Relaxed structures from a DFT study of Mg on Hf's site next to Si on Hf's site in HfZrO4 (Pc)

They can include metastable forms and reference structures, such as a clean host or a free molecule. Learned potentials proposed many of the starting structures, and made any amorphous part.

A periodic cell (Hf22MgO96SiZr24, charge -2), relaxed in HSE06:
144
Lattice="-5.2703 -10.0914 5.0721 -5.2277 5.0457 -10.1443 5.2845 -5.0457 -10.1443" pbc="T T T"
Zr -0.121 -1.208 -17.672
O -1.468 -4.957 -16.502
O -1.458 0.203 -16.428
O -0.723 -2.176 -15.953
Hf -2.416 -6.241 -15.178
Mg 0.052 -3.916 -15.217
Hf -2.398 -1.216 -15.208
O -3.812 -5.22 -13.957
O -1.199 -4.872 -13.92
O -3.78 -0.178 -13.927
O -1.152 0.182 -13.917
O 0.876 -2.718 -13.574
O -4.504 -7.856 -13.471
O -1.893 -7.238 -13.372
O -4.502 -2.865 -13.408
O -1.875 -2.186 -13.376
Zr -5.37 -6.22 -12.693
Zr -0.143 -6.228 -12.687
Zr -2.741 -3.894 -12.686
Zr -2.756 1.194 -12.673
Zr -2.728 -8.97 -12.607
Zr 2.528 -4.021 -12.585
Zr -0.221 -1.146 -12.606
O -4.189 -10.056 -11.544
O -1.207 -9.743 -11.5
O -4.001 -5.219 -11.409
O 1.237 -5.229 -11.362
O 3.866 -4.927 -11.357
O -1.37 -4.83 -11.383
O -3.996 -0.188 -11.371
O -1.402 0.18 -11.375
O -5.964 -7.233 -10.909
O 1.893 -2.855 -10.908
O -5.922 -2.186 -10.876
O -0.699 -2.185 -10.857
O -3.332 2.21 -10.907
O -3.315 -7.867 -10.83
O -0.66 -7.169 -10.797
O -3.304 -2.851 -10.845
Hf 0.17 -8.953 -10.16
Hf -5.087 -8.886 -10.179
Hf 2.824 -6.281 -10.084
Hf -2.407 -6.213 -10.134
Hf -5.045 -3.855 -10.134
Hf 0.188 -3.877 -10.108
Hf -2.45 -1.163 -10.086
Hf -5.031 1.175 -10.106
Si -3.255 -11.951 -9.398
O -3.783 -10.437 -9.008
O -3.81 -5.228 -8.871
O 1.452 -5.21 -8.86
O -6.419 -4.884 -8.898
O -6.403 0.172 -8.863
O -1.125 -9.807 -8.772
O 4.082 -4.872 -8.839
O -1.181 -4.847 -8.848
O -3.764 -0.132 -8.825
O -1.151 0.188 -8.844
O -1.981 -12.317 -8.434
O -7.138 -7.246 -8.384
O -4.509 -7.99 -8.346
O 0.739 -7.879 -8.326
O 3.342 -7.255 -8.338
O -1.927 -7.186 -8.3
O 0.72 -2.85 -8.34
O -4.531 -2.842 -8.334
O -7.146 -2.189 -8.336
O -1.906 -2.183 -8.323
O -4.508 2.198 -8.319
Zr -2.715 -8.925 -7.657
Zr -0.156 -11.229 -7.636
Zr 2.482 -8.934 -7.583
Zr -5.385 -6.254 -7.622
Zr -0.136 -6.239 -7.594
Zr -2.782 -3.861 -7.586
Zr 2.489 -3.862 -7.589
Zr -8.029 -3.844 -7.617
Zr -0.154 -1.18 -7.581
Zr -5.364 -1.134 -7.518
Zr -2.752 1.272 -7.495
O -4.033 -10.265 -6.385
O -6.654 -4.875 -6.38
O 1.158 -10.271 -6.336
O -1.437 -9.933 -6.305
O -9.298 -5.215 -6.343
O -4.036 -5.237 -6.333
O 1.202 -5.227 -6.318
O -1.421 -4.86 -6.308
O -4.02 -0.113 -6.276
O -1.428 0.16 -6.291
O -0.763 -12.339 -5.875
O -5.96 -7.257 -5.854
O -3.31 -7.907 -5.828
O 1.903 -7.919 -5.78
O -0.709 -7.238 -5.791
O -8.6 -2.851 -5.825
O -3.35 -2.839 -5.805
O 1.898 -2.826 -5.805
O -5.959 -2.205 -5.758
O -0.728 -2.193 -5.783
O -3.302 2.473 -5.752
Hf -2.455 -11.289 -5.074
Hf -5.044 -8.892 -5.058
Hf 0.168 -8.913 -5.062
Hf -7.697 -6.2 -5.089
Hf -2.453 -6.232 -5.059
Hf -5.073 -3.889 -5.05
Hf 0.173 -3.868 -5.071
Hf 0.2 -13.963 -5.037
Hf -2.5 -1.152 -5.044
O -6.459 -4.891 -3.863
O -3.814 -10.277 -3.823
O -1.198 -9.919 -3.806
O -9.047 -5.217 -3.839
O -3.796 -5.202 -3.81
O -1.174 -4.873 -3.795
O -1.189 0.176 -3.763
O -3.806 -0.215 -3.697
O -1.917 -12.283 -3.295
O -4.477 -7.875 -3.337
O -7.159 -7.249 -3.346
O -1.886 -7.226 -3.265
O -4.544 -2.872 -3.262
O 0.717 -2.872 -3.272
O -1.908 -2.194 -3.249
Zr -2.783 -8.894 -2.536
Zr -5.452 -6.222 -2.47
Zr -0.13 -6.219 -2.525
Zr -2.775 -3.878 -2.516
Zr -0.141 -1.209 -2.52
O -4.047 -10.263 -1.273
O -1.401 -9.906 -1.273
O -3.966 -5.28 -1.246
O -1.374 -4.857 -1.249
O -5.879 -7.37 -0.914
O -3.276 -7.944 -0.692
O -3.353 -2.871 -0.726
O -0.714 -2.21 -0.704
Hf -2.462 -11.24 -0.012
Hf -5.093 -8.892 -0.004
Hf -2.427 -6.228 0.01
O -3.819 -10.285 1.274
O -3.823 -5.228 1.27
O -4.591 -7.887 1.779

A periodic cell (Hf22MgO96SiZr24, charge -2), relaxed in DD-r2SCAN (20.5% exact exchange):
144
Lattice="-5.2573 -10.0683 5.0593 -5.2122 5.0342 -10.1186 5.2723 -5.0342 -10.1186" pbc="T T T"
Zr -0.115 -1.206 -17.627
O -1.454 -4.941 -16.457
O -1.446 0.204 -16.385
O -0.716 -2.172 -15.901
Mg 0.056 -3.911 -15.177
Hf -2.39 -1.213 -15.17
Hf -2.411 -6.223 -15.141
O -3.809 -5.215 -13.924
O -1.2 -4.853 -13.888
O -3.776 -0.186 -13.895
O -1.154 0.184 -13.883
O 0.877 -2.713 -13.539
O -4.499 -7.85 -13.427
O -4.5 -2.87 -13.364
O -1.897 -7.209 -13.326
O -1.877 -2.172 -13.332
Zr -5.356 -6.206 -12.659
Zr -0.142 -6.212 -12.655
Zr -2.734 -3.887 -12.654
Zr -2.723 -8.95 -12.576
Zr 2.523 -4.01 -12.554
Zr -0.218 -1.145 -12.573
Zr -2.748 1.188 -12.641
O -4.172 -10.038 -11.508
O -1.202 -9.717 -11.467
O -3.983 -5.212 -11.378
O -1.36 -4.816 -11.354
O 1.241 -5.221 -11.333
O 3.863 -4.912 -11.327
O -3.979 -0.192 -11.343
O -1.39 0.184 -11.343
O -5.947 -7.215 -10.87
O 1.888 -2.85 -10.872
O -3.321 2.201 -10.87
O -3.306 -7.852 -10.788
O -0.655 -7.149 -10.755
O -3.294 -2.849 -10.805
O -5.905 -2.178 -10.836
O -0.695 -2.178 -10.818
Hf -5.074 -8.87 -10.15
Hf 0.169 -8.933 -10.131
Hf 2.817 -6.264 -10.059
Hf -2.403 -6.197 -10.108
Hf 0.186 -3.872 -10.082
Hf -5.034 -3.849 -10.108
Hf -2.445 -1.159 -10.06
Hf -5.019 1.169 -10.082
Si -3.247 -11.922 -9.375
O -3.78 -10.417 -8.986
O -3.809 -5.224 -8.851
O -6.412 -4.865 -8.876
O -1.13 -9.782 -8.756
O 1.44 -5.206 -8.84
O 4.064 -4.854 -8.818
O -1.187 -4.829 -8.828
O -3.766 -0.143 -8.806
O -6.396 0.179 -8.842
O -1.159 0.195 -8.822
O -1.979 -12.28 -8.41
O -7.128 -7.222 -8.354
O -4.507 -7.981 -8.313
O 0.729 -7.873 -8.292
O -1.932 -7.16 -8.269
O 3.325 -7.226 -8.306
O 0.71 -2.855 -8.308
O -4.528 -2.847 -8.302
O -7.134 -2.173 -8.304
O -1.909 -2.168 -8.292
O -4.504 2.181 -8.294
Zr -0.157 -11.205 -7.62
Zr -2.71 -8.905 -7.637
Zr 2.478 -8.914 -7.563
Zr -5.372 -6.238 -7.602
Zr -0.136 -6.224 -7.575
Zr -2.776 -3.854 -7.567
Zr 2.483 -3.856 -7.569
Zr -8.007 -3.837 -7.598
Zr -0.154 -1.176 -7.561
Zr -5.351 -1.131 -7.5
Zr -2.745 1.265 -7.478
O -4.015 -10.246 -6.367
O -6.629 -4.86 -6.361
O 1.163 -10.255 -6.319
O -1.426 -9.908 -6.29
O -9.267 -5.207 -6.326
O -4.019 -5.23 -6.315
O 1.206 -5.22 -6.301
O -1.41 -4.847 -6.292
O -4.003 -0.117 -6.26
O -1.417 0.163 -6.273
O -0.762 -12.31 -5.851
O -3.302 -7.893 -5.799
O 1.899 -7.907 -5.752
O -5.945 -7.237 -5.827
O -0.707 -7.219 -5.764
O -8.576 -2.848 -5.797
O -3.34 -2.837 -5.778
O 1.893 -2.824 -5.778
O -0.725 -2.185 -5.755
O -5.942 -2.198 -5.731
O -3.294 2.466 -5.735
Hf -2.451 -11.259 -5.062
Hf 0.165 -8.898 -5.051
Hf -7.68 -6.185 -5.075
Hf 0.171 -3.863 -5.058
Hf 0.197 -13.935 -5.026
Hf -5.036 -8.874 -5.044
Hf -2.45 -6.216 -5.046
Hf -5.063 -3.883 -5.038
Hf -2.494 -1.149 -5.031
O -6.454 -4.869 -3.852
O -3.815 -10.262 -3.815
O -1.205 -9.89 -3.798
O -9.036 -5.217 -3.828
O -3.798 -5.199 -3.801
O -1.182 -4.855 -3.788
O -1.194 0.181 -3.756
O -3.805 -0.214 -3.694
O -1.921 -12.245 -3.278
O -4.477 -7.868 -3.316
O -7.148 -7.223 -3.33
O 0.706 -2.878 -3.254
O -1.893 -7.199 -3.246
O -4.541 -2.874 -3.245
O -1.913 -2.178 -3.23
Zr -2.778 -8.876 -2.528
Zr -5.442 -6.206 -2.462
Zr -0.132 -6.205 -2.519
Zr -2.771 -3.871 -2.51
Zr -0.141 -1.206 -2.514
O -4.031 -10.243 -1.268
O -1.392 -9.881 -1.268
O -3.952 -5.27 -1.242
O -1.366 -4.842 -1.245
O -5.865 -7.344 -0.893
O -3.267 -7.93 -0.675
O -3.342 -2.868 -0.711
O -0.712 -2.202 -0.69
Hf -2.459 -11.213 -0.012
Hf -5.084 -8.874 -0.002
Hf -2.424 -6.212 0.011
O -3.82 -10.27 1.27
O -3.822 -5.223 1.265
O -4.586 -7.881 1.786

A periodic cell (Hf22MgO96SiZr24, charge -2), relaxed in r2SCAN:
144
Lattice="-5.2808 -10.1022 5.078 -5.2348 5.0511 -10.1561 5.2962 -5.0511 -10.1561" pbc="T T T"
Zr -0.114 -1.212 -17.694
O -1.462 -4.958 -16.513
O -1.456 0.208 -16.441
O -0.721 -2.181 -15.96
Hf -2.42 -6.247 -15.198
Mg 0.061 -3.923 -15.234
Hf -2.399 -1.218 -15.229
O -3.821 -5.235 -13.976
O -1.2 -4.868 -13.938
O -3.788 -0.189 -13.946
O -1.155 0.189 -13.934
O 0.876 -2.725 -13.591
O -4.522 -7.878 -13.478
O -1.91 -7.233 -13.375
O -4.523 -2.882 -13.414
O -1.887 -2.179 -13.383
Zr -5.378 -6.225 -12.71
Zr -0.143 -6.235 -12.703
Zr -2.744 -3.902 -12.704
Zr -2.759 1.193 -12.69
Zr -2.733 -8.983 -12.623
Zr 2.537 -4.027 -12.601
Zr -0.219 -1.147 -12.622
O -4.194 -10.069 -11.548
O -1.209 -9.749 -11.505
O -4.003 -5.23 -11.418
O 1.243 -5.238 -11.373
O 3.879 -4.929 -11.364
O -1.369 -4.832 -11.392
O -3.999 -0.194 -11.381
O -1.4 0.185 -11.381
O -5.973 -7.239 -10.909
O 1.899 -2.858 -10.909
O -5.931 -2.189 -10.874
O -0.698 -2.188 -10.857
O -3.335 2.211 -10.908
O -3.319 -7.877 -10.823
O -0.658 -7.176 -10.791
O -3.307 -2.856 -10.843
Hf 0.173 -8.964 -10.172
Hf -5.098 -8.896 -10.189
Hf 2.831 -6.287 -10.098
Hf -2.411 -6.218 -10.147
Hf -5.054 -3.862 -10.149
Hf 0.189 -3.885 -10.122
Hf -2.455 -1.164 -10.1
Hf -5.04 1.173 -10.122
Si -3.262 -11.964 -9.41
O -3.794 -10.449 -9.02
O -3.821 -5.243 -8.883
O 1.452 -5.225 -8.873
O -6.435 -4.879 -8.909
O -1.187 -4.843 -8.86
O -6.418 0.182 -8.873
O -1.16 0.2 -8.854
O -1.131 -9.814 -8.792
O 4.088 -4.867 -8.849
O -3.776 -0.146 -8.838
O -1.987 -12.322 -8.44
O -7.163 -7.243 -8.386
O -4.53 -8.008 -8.343
O 0.729 -7.902 -8.322
O -1.942 -7.182 -8.299
O 3.335 -7.248 -8.338
O -4.553 -2.859 -8.334
O 0.709 -2.867 -8.34
O -7.169 -2.178 -8.336
O -1.921 -2.173 -8.323
O -4.527 2.184 -8.326
Zr -2.721 -8.935 -7.671
Zr -0.156 -11.243 -7.65
Zr 2.49 -8.945 -7.593
Zr -5.394 -6.259 -7.633
Zr -0.134 -6.245 -7.605
Zr -2.786 -3.867 -7.598
Zr 2.496 -3.868 -7.601
Zr -8.041 -3.85 -7.629
Zr -0.153 -1.179 -7.592
Zr -5.371 -1.135 -7.53
Zr -2.754 1.268 -7.511
O -4.035 -10.281 -6.387
O -6.662 -4.875 -6.382
O 1.166 -10.29 -6.34
O -1.436 -9.94 -6.313
O -9.311 -5.225 -6.345
O -4.04 -5.248 -6.335
O 1.209 -5.238 -6.321
O -1.42 -4.862 -6.312
O -4.023 -0.119 -6.28
O -1.426 0.164 -6.292
O -0.763 -12.353 -5.869
O -3.316 -7.917 -5.819
O 1.907 -7.931 -5.772
O -5.971 -7.264 -5.846
O -0.709 -7.245 -5.782
O -8.614 -2.856 -5.817
O -3.354 -2.844 -5.797
O 1.902 -2.83 -5.798
O -0.728 -2.195 -5.774
O -3.311 2.475 -5.759
O -5.968 -2.208 -5.748
Hf -2.461 -11.297 -5.083
Hf -5.055 -8.903 -5.066
Hf 0.168 -8.926 -5.073
Hf -7.714 -6.205 -5.097
Hf -2.459 -6.236 -5.068
Hf -5.084 -3.896 -5.058
Hf 0.173 -3.876 -5.08
Hf -2.504 -1.153 -5.053
Hf 0.199 -13.981 -5.045
O -6.478 -4.884 -3.866
O -3.828 -10.3 -3.829
O -1.206 -9.919 -3.814
O -9.07 -5.237 -3.841
O -3.81 -5.22 -3.815
O -1.182 -4.868 -3.801
O -1.194 0.184 -3.769
O -3.818 -0.219 -3.708
O -1.934 -12.283 -3.29
O -4.501 -7.897 -3.33
O -7.184 -7.243 -3.343
O -1.906 -7.22 -3.258
O -4.566 -2.888 -3.257
O 0.705 -2.89 -3.267
O -1.926 -2.183 -3.242
Zr -2.79 -8.905 -2.541
Zr -5.464 -6.227 -2.474
Zr -0.131 -6.226 -2.532
Zr -2.781 -3.885 -2.522
Zr -0.14 -1.21 -2.526
O -4.053 -10.276 -1.27
O -1.402 -9.912 -1.27
O -3.972 -5.289 -1.243
O -1.375 -4.858 -1.246
O -5.892 -7.369 -0.895
O -3.283 -7.953 -0.677
O -3.358 -2.875 -0.712
O -0.715 -2.213 -0.69
Hf -2.47 -11.25 -0.015
Hf -5.106 -8.902 -0.004
Hf -2.433 -6.234 0.009
O -3.832 -10.308 1.275
O -3.835 -5.243 1.27
O -4.61 -7.91 1.79
